Computed values

- LaSiBO5 stillwellite [P31], antisite silicon on the boron sublattice: DD-RSH-CAM (+1/-1) thermodynamic transition level above the valence band edge 6.61 eV, (+1/-1) thermodynamic transition level below the conduction band edge 2.56 eV